monoclinic AuRh3Ge4 (#6) was studied in r2SCAN, where its shear modulus equals 70.8 GPa, its Young's modulus equals 184 GPa, its Poisson ratio equals 0.30, its density equals 10.4 g/cm³, its hydrostatic bulk modulus equals 153 GPa and its universal anisotropy index equals 0.36.
Within r2SCAN, rhombohedral Ta3ZrMg4N8 (#166) is found to have a colour CIELAB (L*) of 41, a colour CIELAB (a*) of 29, a colour CIELAB (b*) of -20 and a colour CIELAB (C*) of 35.
Within r2SCAN, ScMg2Ag (Cmcm) is found to have a states at the Fermi level per eV per atom of its element (Sc 3d) of 1.53 and a states at the Fermi level per eV per atom of its element (Ag 4d) of 0.032.
Within r2SCAN, Hf2ZrBi (P21/m) is found to have a quadrupole coupling size (Bi) of 37.1 MHz and a highest NQR line (Bi) of 6.11 MHz.